- gas-phase ion-pair formation e⁻ + S(NHMe)(NEtMe) → S(NHMe)⁻ + NEtMe⁺ (rearranged) + e⁻: CCSD(T)//ωB97X-D3(BJ) (remark: not checked against measurements) thermochemical threshold Eth(0 K) 6.23 eV
- gas-phase ion-pair formation e⁻ + GeCl2(NMe2) → GeCl2⁻ + NMe2⁺ (rearranged) + e⁻: ωB97M-V//ωB97X-D3(BJ) (remark: not checked against measurements) thermochemical threshold Eth(0 K) 5.49 eV
- gas-phase dissociative ionization e⁻ + MgCp(NCO) → Mg(NCO) + Cp⁺ + 2 e⁻: CCSD(T)//ωB97X-D3(BJ) (remark: not checked against measurements) thermochemical threshold Eth(0 K) 12.09 eV
- gas-phase dissociative electron attachment e⁻ + As(OH)(OiPr)2 → As(OiPr)2⁻ + OH: ωB97M-V//ωB97X-D3(BJ) (remark: not checked against measurements) thermochemical threshold Eth(0 K) 2.86 eV